DFT results

- monoclinic ordered Cd0.625Zn0.375Te (space group Cm, no. 8): DFT-PBE mean Zn-site bond distance (CN = 4) 2.707 angstrom
- Zn2HgS2Se (space group Cm): DFT (LDA) mean Zn-site bond distance (CN = 4) 2.341 angstrom